crystal & space group & case & functional & remark & result \\
\hline
TaNb6Al & Cmmm & - & DFT (r2SCAN) & - & volume 17.7 Å³ per atom \\
Mn$_{17}$Fe$_{12}$ & I$\bar{4}$3m, no. 217 & - & DFT (r2SCAN) & - & formation energy 0.11 eV per atom \\
Ba$_{2}$Bi$_{2}$O$_{5}$ & P2$_{1}$/c, no. 14 & - & r²SCAN, without spin-orbit coupling, at 300 K & - & density-of-states mass of the electrons 0.62 mₑ; density-of-states mass of the holes 1.74 mₑ \\
Sb(BF$_{4}$)F$_{4}$ & P2$_{1}$/c, no. 14 & - & r²SCAN+rVV10 & - & shear modulus 10 GPa; Young's modulus 23 GPa \\
PrGeSi & Imma, no. 74 & (001) surface plane & DFT (r2SCAN) & on (001), next to Ge and Pr & barrier to splitting adsorbed H2 in r2SCAN 0.65 eV; barrier to splitting gaseous H2 in r2SCAN 0.528 eV; energy of H2's fragments side by side in r2SCAN -0.01 eV; transition-state energy for splitting H2 in r2SCAN 0.53 eV \\
Cs$_{2}$Bi$_{2}$O$_{5}$ & P1, no. 1 & - & hybrid DFT (HSE06) & - & calculated band gap 3.16 eV \\
LuPaTc$_{2}$ & Fm$\bar{3}$m, no. 225 & - & DFT (r2SCAN) & - & surface energy of the lowest termination of the easiest face 1.37 J/m² \\
Ag2Ga2Te3Se & C2 & - & QSGW with the vertex & - & band gap by QSGW with the vertex 1.53 eV; least direct gap by QSGW with the vertex 1.53 eV \\
Ca$_{3}$La$_{3}$Pt$_{4}$ & Amm2, no. 38 & - & r²SCAN+rVV10 & - & elongation of the equilibrium shape 1.04; flatness of the equilibrium shape 1.04; share of the equilibrium shape on its main form of face 18 %; mean surface energy of the equilibrium shape 0.996 J/m²; formation energy of a 5 nm particle -0.759 eV per atom; sphericity of the equilibrium shape 0.97 \\
TcSi & P2$_{1}$3, no. 198 & - & DFT (r2SCAN) & - & magnetic moment 0.00 μB per atom \\
Cs$_{2}$Zn$_{3}$SnP$_{4}$ & Cm, no. 8 & - & r²SCAN+rVV10, averaged at 300 K & - & mean hole mass 0.46 mₑ \\
CaPd$_{2}$Al$_{3}$ & P6/mmm, no. 191 & (11$\bar{2}$1) surface plane & DFT (r2SCAN) & - & surface energy 1.28 J/m² \\